DFT results

formula & space group & case & method & surface energy γ [J/m²] \\
\hline
monoclinic IrSiTe & #14 & (100)-oriented surface, 17.3 Å film & PET-OMat-S+D3(BJ) (machine-learned potential) & 1.29 \\